{"compound": "clean Si(001)-2×1", "system": "band of the Si-Si stretch of SiH3 bonded to Si (one mode per cell) at the reacting site after the step Si2H6(g) → Si2H5* + H* (at neighbouring atoms of two dimers in one row (bare Si and bare Ge)), 2.4 nm² cell", "method": "PBEsol", "remark": "the product may have lower forms", "ν̃_harm [cm-1]": 414}